Computed values

W2ReC3 [P-62c] by Meep, on r2SCAN => transmission of the wire grid at 365 nm 58 %
YTaIr2Sb2 [I-42d], gap: HSE06, wavelength: 365, period: 100, width: 30, height: 150 by an index that was given by hand (remark: with an index that was given by hand) => transmission of the wire grid at 365 nm 58 %, film n at 365 nm 4.02, thin-film extinction coefficient (k) at λ = 365 nm 2.49
Fe2RuTe3Se3 [Pmn21] by Meep, on r2SCAN+rVV10 with the gap of HSE06 => transmission of the wire grid at 365 nm 58 %
orthorhombic Hf3Ni3AlGeAs [C2221, #20] by Meep, on r2SCAN with the gap of HSE06 => transmission of the wire grid at 365 nm 58 %